a B1-MgO/B1-ZnO (111) superlattice (2 and 2 cation planes in turn, stress-free, space group R-3m, pseudocubic axes a ≤ b ≤ c) was studied in DFT (PBEsol) (remark: not checked against measurements), where its lattice constant a equals 4.239 Å, its lattice constant b equals 4.239 Å, its lattice constant c equals 4.239 Å, its volume per formula unit equals 19.05 Å³ and its largest deviation of a cell angle from 90° equals 0.1 degrees.
rock salt AlN with Mg on 16.7% of the cation sites and Sn on 16.7% of the cation sites (stress-free, one quasi-random Al32Mg8Sn8N48 cell) was studied in r2SCAN+rVV10 (remark: not checked against measurements), where its lattice constant a equals 4.188 Å.
perovskite-phase SrZrO3 with 1 lanthanum and 1 lithium co-substituted for strontium in every 8 formula units (lowest arrangement found, stress-free, space group Pm, pseudocubic axes a ≤ b ≤ c) was studied in DFT-LDA (remark: not checked against measurements), where its lattice constant a equals 4.034 Å, its lattice constant b equals 4.042 Å, its lattice constant c equals 4.047 Å, its volume per formula unit equals 65.98 Å³, its mean bond angle at the anions that join octahedra equals 152.1 degrees and its largest deviation of a cell angle from 90° equals 1.0 degrees.
Within DFT-LDA, Cd-substituted perovskite BaTiO3 (1 Cd on Ba sites per 8 formula units) (stress-free, space group Amm2, pseudocubic axes a ≤ b ≤ c) (remark: not checked against measurements; functionals give different space groups; one mode may be slightly unstable) is found to have a lattice constant a of 3.900 Å, a lattice constant b of 3.956 Å, a lattice constant c of 3.956 Å, a volume per formula unit of 61.02 Å³, a mean bond angle at the anions that join octahedra of 172.4 degrees and a largest deviation of a cell angle from 90° of 0.4 degrees.
Ca,Mo-codoped polar orthorhombic ZrO2 (Pca2₁) with 6.25% Ca and 6.25% Mo on the cation sites (stress-free, one quasi-random Zr28Ca2Mo2O64 cell) was studied in HSE06 hybrid DFT (remark: not checked against measurements), where its lattice constant a equals 5.306 Å, its lattice constant b equals 5.070 Å and its lattice constant c equals 5.100 Å.
Sn-substituted perovskite SrHfO3 (6 Sn on Hf sites per 8 formula units) (one quasi-random cell, stress-free, space group P-1, pseudocubic axes a ≤ b ≤ c) was studied in r2SCAN+rVV10 (remark: not checked against measurements), where its lattice constant a equals 4.041 Å, its lattice constant b equals 4.047 Å, its lattice constant c equals 4.054 Å, its volume per formula unit equals 66.30 Å³, its mean bond angle at the anions that join octahedra equals 158.3 degrees and its largest deviation of a cell angle from 90° equals 0.1 degrees.
polar orthorhombic (Pca21) ZrO2 with La on 3.12% of the cation sites, Sc on 3.12% of the cation sites and compensating vacancies on 1.56% of the O sites (stress-free, one quasi-random Zr30LaScO63 cell) was studied in HSE06 hybrid DFT (remark: not checked against measurements), where its lattice constant a equals 5.276 Å, its lattice constant b equals 5.065 Å and its lattice constant c equals 5.106 Å.
Within r2SCAN+rVV10, the rock-salt phase of Zn0.67Mg0.33O containing 8.33 at.% Na (cation basis) with a compensating O-site vacancy fraction of 4.17% (stress-free, one quasi-random Zn28Mg16Na4O46 cell) (remark: not checked against measurements) is found to have a lattice constant a of 4.259 Å.